Computed values

Q: What does DFT-PBE give for ScInAlN3 (P3m1)?
A: The Debye temperature from elastic constants is 667.2 K.

Task: estimate the PET-OMAD-S (machine-learned potential) result for LiI (P63mc).
Answer: Debye temperature from elastic constants 107.4 K
Measurements on LiI (NaCl structure, Fm-3m) find a Debye temperature of 177 K (298 K, from elastic constants, from room-temperature elastic constants).

Task: estimate the DFT-PBEsol result for baddeleyite (zirconium(IV) oxide) (at 12 gigapascals).
Answer: Debye temperature from elastic constants 593.9 K

Q: What does DFT-r2SCAN give for PdCd (P4/mmm)?
A: The Debye temperature from elastic constants is 257.6 K.